Simulation summary

monoclinic Ti2ScYO7 (C2) (-1% axial strain in the [100] direction) was studied in PBEsol (remark: doubtful), where its me* equals 3.66 m0. Within PBE+rVV10L, orthorhombic ordered Ga0.5Al0.5BAs2 (Pmm2) (remark: doubtful) is found to have a me* of 0.32 m0. orthorhombic ordered PbZr0.5Ti0.5O3 (Pmm2) was studied in PBE (remark: doubtful), where its me* equals 1.14 m0. monoclinic Cd3S2Se (Cm) was studied in PBE, where its me* equals 0.10 m0. Within PBEsol+U, ZrTiO4 (Pc) (on the lattice of HfZrO4) is found to have a me* of 1.42 m0. monoclinic BiCuCl4 (C2/m) was studied in r²SCAN+D3(BJ)-ATM (remark: doubtful), where its me* equals 0.72 m0. Within LDA, triclinic TaYBr2Cl6 (P1) is found to have a me* of 2.01 m0. Within PBE, hexagonal ordered InGa0.5Al0.5S3 (P-6m2) (pressurized to 2 GPa) is found to have a me* of 0.12 m0. Within LDA, trigonal GaAlYN3 (P3m1) (using the YScGaN3 cell parameters) is found to have a me* of 0.38 m0. Within LDA, monoclinic Al5GaPAs5 (Cm) (using the InAl5PAs5 cell parameters) (remark: doubtful) is found to have a me* of 0.10 m0. Within SCAN, Ba3HfTi2O9 (Pmm2) is found to have a me* of 0.86 m0. Within optB88-vdW, Al2TeSe (R3m) (remark: doubtful) is found to have a me* of 0.44 m0.